Simulation summary

[rSCAN] K2SeBr6 (Fm-3m), -0.5% uniaxial strain along [110] (remark: doubtful): effective mass of electrons = 0.35 m_e
[rev-vdW-DF2] S₂Se₄Sn₃ (P3̄m1): effective mass of electrons = 0.31 m_e
[DFT (PBEsol)] O₆SnSr₂Zr (Pmm2): effective mass of electrons = 0.30 m_e
[DFT (PBE)] AlIn₄P₅ (R3m): effective mass of electrons = 0.07 m_e
[revTPSS] ScH2F (P4/mmm): effective mass of electrons = 1.01 m_e
[DFT (PBEsol)] BaPbSn2O6 (P4/mmm): effective mass of electrons = 0.23 m_e
[LDA+U] BiBr₂CuI₂ (P2/m): effective mass of electrons = 0.42 m_e
[TPSS] high quartz (O₂Si), at 5 GPa: effective mass of electrons = 0.53 m_e [measured: O2Si (amorphous): electron mass 0.5 m_e (film, tunnelling effective mass, thermally grown thin oxide, Fowler-Nordheim tunnelling)]
[GLLB-SC] Bi₂GeTe₄, nanosheet, -1.6% uniaxial strain in its plane, at right angles to a shortest lattice vector: effective mass of electrons = 0.14 m_e
[DFT (LDA)] GeSe₆Sn₂, nanosheet, +6% biaxial strain in its plane: effective mass of electrons = 0.32 m_e
[DFT (LDA)] Ga₄In₃P₇ (R3m): effective mass of electrons = 0.08 m_e
[DFT (PBE)] Al₆BiSb₅ (P4̄m2): effective mass of electrons = 0.06 m_e
[TPSS] Al4PAs3 (Pmm2), on the lattice of Ga4PAs3: effective mass of electrons = 0.30 m_e
[vdW-DF2] AgBeN (P21/c): effective mass of electrons = 0.43 m_e
[DFT (PBEsol)] BeSO4 (I-4): effective mass of electrons = 0.61 m_e
[DFT (r2SCAN)] As₂MgO₈Si (Amm2): effective mass of electrons = 0.41 m_e